Computed values

When the etch step (*Si)3Si• + COF2(g) → (*Si)3SiF + COF(g) (the dangling bond taking F from COF2) on Si(111) with one F on each top Si atom (1.15 nm² cell) is calculated with RPBE//r2SCAN+rVV10 (remark: r2SCAN+rVV10 missed its lab check on barriers; semilocal DFT tends to lower or remove radicals' barriers), the activation barrier (from the adsorbed state) is 0.99 eV, the transition-state energy (relative to the separated reactants) is 1.08 eV, the reverse barrier (from the adsorbed products) is 1.32 eV and the overall barrier (largest rise from any state to a later one, desorption included) is 1.08 eV.

When the reaction C2H2N3* + H* → triazole at a full inhibitor layer of 1,2,4-triazole (bound by triazole + OH* → C2H2N3* + H2O; 2.7 per nm²) on amorphous Al2O3 with 7.2 OH per nm² (1.11 nm² cell) is calculated with r2SCAN+rVV10 (remark: this method missed its lab check on layers' densities and losses; one patch of a glass that a learned potential made; the slab has a lower form), the activation barrier is 2.38 eV, the reaction energy (to the adsorbed products) is 1.03 eV, the reaction energy (to the separated products) is 2.96 eV and the desorption energy of the gaseous product is 1.93 eV.

When the etch step (*O)3Ge(OH) + HCl(g) → (*O)3GeCl + H2O(g) (HCl replacing OH; Ge in place of the reacting Si atom) on hydroxylated (101) face of α-cristobalite (SiO2) bearing 4.9 Q³ silanols per nm² (1.63 nm² cell) is calculated with rev-vdW-DF2//r2SCAN+rVV10 (remark: r2SCAN+rVV10 missed its lab check on barriers), the activation barrier (from the adsorbed state) is 0.49 eV, the transition-state energy (relative to the separated reactants) is 0.12 eV and the reverse barrier (from the adsorbed products) is 0.57 eV.

When the reaction H* + H* → H2(g) (recombinative desorption) at the two atoms of one dimer (Si-H and Si-H) on otherwise clean Si0.5Ge0.5(001)-2×1, strained to the lattice of Si (−2.0%) (2.36 nm² cell) is calculated with RPBE//r2SCAN+rVV10 (remark: r2SCAN+rVV10 missed its lab check on barriers; one random arrangement of the alloy), the activation barrier is 2.30 eV and the reverse barrier (from the adsorbed products) is 0.74 eV.

We ran optB88-vdW//r2SCAN+rVV10 on the reaction [C2H3O2]* + MoCl5 → Cl* + [C2H3O2]MoCl4* at a full inhibitor layer of acetic acid (bound by AcOH → C2H3O2* + ½ H2; 7.4 per nm²) on W(110) (clean surface) (1.48 nm² cell) (remark: not checked against measurements; the adsorbed precursor is ionized, so this holds only at about one per cell) and found that its activation barrier (from the adsorbed state) is 2.94 eV.

We ran r2SCAN+rVV10 on the reaction O-H* + MoCl5 → O-MoCl4* + HCl (first ligand exchange) on monoclinic HfO2(-111) ALD starting surface with 2.3 terminal hydroxyls and 2.3 bridging hydroxyls (OH) per nm² (1.31 nm² cell) (remark: this method missed its lab check on barriers; a higher saddle may lie on the way; a lower path may exist; no saddle was found; other bonds change too) and found that its activation barrier (from the start of the path) is 1.19 eV.

We ran r2SCAN+rVV10 on the reaction Cl* + H* → HCl(g) (recombinative desorption) at the two atoms of one dimer (Si-Cl and Si-H) on otherwise clean silicon (001) surface with 2×1 periodicity and a single phosphorus atom immediately below the reaction site (2.36 nm² cell) (remark: this method missed its lab check on barriers; no saddle was found) and found that its activation barrier is 2.98 eV.

When the reaction O-GaMe2* → O-Ga(CH2)* + CH4 (hydrogen transfer between ligands; following O-H* + GaMe3 → O-GaMe2* + CH4; the grafted Ga is bonded to one O and one OH of the surface) on (010)-oriented β-Ga2O3 with a hydroxylated surface, 5.8 terminal and 5.8 bridge-bonded OH per nm² (1.37 nm² cell) is calculated with rev-vdW-DF2//r2SCAN+rVV10 (remark: not checked against measurements; a lower path may exist; other bonds change too), the activation barrier is 2.50 eV and the reverse barrier (from the adsorbed products) is 2.57 eV.

We ran RPBE//r2SCAN+rVV10 on the reaction Si2H6(g) → Si2H5* + H* (dissociative adsorption; Si2H5 goes to the Ge rest atom and H to the Ge adatom) at an adatom and the nearest rest atom (bare Ge and bare Ge) on clean Ge(111)-(2×2) adatom reconstruction (1.66 nm² cell) (remark: r2SCAN+rVV10 missed its lab check on barriers; a lower path may exist) and found that its activation barrier (from the adsorbed state) is 0.85 eV, its transition-state energy (relative to the separated reactants) is 1.05 eV, its reverse barrier is 1.25 eV and its overall barrier (largest rise from any state to a later one) is 1.05 eV.

We ran optB88-vdW//r2SCAN+rVV10 on the reaction C5H7O2* + H2 → Hacac + H* at a full inhibitor layer of acetylacetone (enol) (bound by Hacac + NH2* → C5H7O2* + NH3; 3.4 per nm²) on amorphous Si3N4 with 4.3 NH2 and 4.3 NH per nm² (1.16 nm² cell) (remark: r2SCAN+rVV10 missed its lab check on layers' densities and losses; a higher saddle may lie on the way; its edge-sharing tetrahedra may be unusually reactive; one patch of a glass that a learned potential made; the slab has a lower form) and found that its activation barrier (from the adsorbed state) is 2.09 eV and its transition-state energy (relative to the separated reactants) is 1.98 eV.

When the reaction H* + H* → H2(g) (recombinative desorption) at two neighbouring top atoms (N-H and N-H) on H-terminated GaN(000-1) (H on three top atoms in four, 1.05 nm² cell) is calculated with HSE06-D3(BJ)//r2SCAN+rVV10 (remark: r2SCAN+rVV10 missed its lab check on barriers; a lower path may exist; a spin crossing wasn't calculated; an unconfirmed saddle), the activation barrier is 5.81 eV.

When the reaction HfCp(NMe2)3 → Hf(C5H5)(NMe2)2* + NMe2* (HfCp(NMe2)3 = (cyclopentadienyl)tris(dimethylamido)hafnium) on Ru(0001) (clean surface) (1.01 nm² cell) is calculated with optB88-vdW//r2SCAN+rVV10 (remark: r2SCAN+rVV10 missed its lab check on barriers; crowded by its periodic images), the activation barrier (from the adsorbed state) is 0.94 eV and the transition-state energy (relative to the separated reactants) is -1.71 eV.

We ran rev-vdW-DF2//r2SCAN+rVV10 on the reaction C4H12NOSi* + H2O → C4H13NOSi + OH* at a full inhibitor layer of bis(dimethylamino)dimethylsilane (bound by SiMe2(NMe2)2 + H* → SiC4H12N* + C2H7N; 2.0 per nm²) on amorphous TiO2 with 4.1 OH/nm² (1.46 nm² cell) (remark: r2SCAN+rVV10 missed its lab check on layers' densities and losses; a higher saddle may lie on the way; one patch of a glass that a learned potential made) and found that its activation barrier (from the adsorbed state) is 1.09 eV and its transition-state energy (relative to the separated reactants) is 0.47 eV.

When the reaction Zr-O + NH3 → Zr-NH2 + H-O of one molecule with one Zr-O bond in a-ZrO2 (at the bond with the lowest transition state found) is calculated with rev-vdW-DF2 on r2SCAN+rVV10 geometries (remark: barely checked against measurements; a learned potential made the glass; probably about 0.2 eV too low, to judge by coupled cluster on molecules; the search is unsure in glasses with a metal; the molecule may have easier ways to react; the attacked bond doesn't fully break; includes the molecule's move from another atom, where it may react more easily), the activation barrier (from the molecule's lowest state beside the bond) is 0.55 eV.

We ran rev-vdW-DF2//r2SCAN+rVV10 on the reaction AsH3(g) → AsH2* + H* (dissociative adsorption) at the two atoms of one dimer (bare As and bare As) on β phase of the clean GaAs(001)-c(4×4) surface (the dimer is the middle one of its block, 1.28 nm² cell) (remark: r2SCAN+rVV10 missed its lab check on barriers) and found that its activation barrier (from the adsorbed state) is 1.54 eV, its transition-state energy (relative to the separated reactants) is 1.30 eV and its overall barrier (largest rise from any state to a later one) is 1.54 eV.

We ran rev-vdW-DF2 on r2SCAN+rVV10 geometries on the reaction In-O + H2O → In-OH + H-O of one molecule with one In-O bond in a-InGaZnO4 (at one 2.12 Å bond picked for a low transition state, with the attacked In bonded to 6 O, and the leaving O to 1 Zn and 2 In at angles of 116° and 138° to the bond) (remark: barely checked against measurements; a learned potential made the glass; other bonds change too; probably about 0.2 eV too low, to judge by coupled cluster on molecules; the search is unsure in glasses with a metal; includes the molecule's move from another atom, where it may react more easily; the attacked bond doesn't fully break) and found that its activation barrier (from the molecule's lowest state beside the bond) is 0.09 eV.